Simulation summary

PBEsol run on Ti2SiGe in Pmmm finished: density of states N(E) averaged over approximately EF ± 0.4 eV = 0.634 states/eV per atom